Compound & Case & Theory & Remark & Isotropic hyperfine interaction with the ²⁹Si nucleus [MHz] & ²⁹Si anisotropic hyperfine parameter b (with A∥ = a + 2b) [MHz] \\
\hline
Si & substitutional Sn impurity next to C in an interstitial position, charge +1, spin 1/2, about Cs symmetry, nucleus: Si with 4 Si at 2.33 to 2.36 Å, 3.2 Å from the atom with the most spin, mean of 2 alike & hybrid DFT (HSE06) & sensitive to the k-mesh; rough, as it's sensitive to the k-mesh; the isotropic part lacks core polarization & -30.9 & -5.21 \\
4H-SiC & native C interstitial next to O in an interstitial position, 4H polytype, charge +1, spin 1/2, about Cs symmetry, nucleus: Si with 3 C at 1.72 to 1.79 Å and 1 O at 1.74 Å, 1.72 Å from the atom with the most spin & hybrid DFT (HSE06) & the isotropic part lacks core polarization & 35.1 & 1.10 \\